Calculated properties

At the r2SCAN level, Zn(Ga)-V(As) in GaAs (gallium arsenide) (defect charge of +2) shows a mean QTAIM charge q(As) of 3 atoms 3.0 Å from the centre of the defect of -0.68 e, a mean QTAIM charge q(Ga) of 3 atoms 3.7 Å from the centre of the defect of 0.61 e, a mean QTAIM charge q(Ga) of 3 atoms 4.2 Å from the centre of the defect of 0.68 e, a mean QTAIM charge q(As) of 2 atoms 4.3 Å from the centre of the defect of -0.65 e, a mean QTAIM charge q(Ga) of 3 atoms 4.9 Å from the centre of the defect of 0.67 e and a mean QTAIM charge q(As) of 3 atoms 5.3 Å from the centre of the defect of -0.66 e.
At the r2SCAN level, a Sc(Ga) center in CuAu-type In0.5Ga0.5As (In and Ga in alternate (001) planes (the real alloy is mostly random), charge 0, atom: As with 1 Ga at 2.45 Å, 1 Sc at 2.62 Å and 2 In at 2.62 Å, 2.6 Å from the defect) shows a net Bader charge on As in the ground state of -0.95 e and a Bader charge difference Δq of As (defective minus pristine crystal) of -0.26 e.